DFT results

With DFT-r2SCAN, we obtain for Sn substituting for Sb in Ti10Al3Sb3 (P-62m) (1 in 6) a near-Fermi-level density of states (DOS, window half-width ≈ 0.4 eV) of 0.777 states/eV per atom.
With DFT-r2SCAN, we obtain for a neutral Ag-on-V antisite in Ag2V3S6Se (P31m) (36-atom cell) a near-Fermi-level density of states (DOS, window half-width ≈ 0.4 eV) of 0.298 states/eV per atom.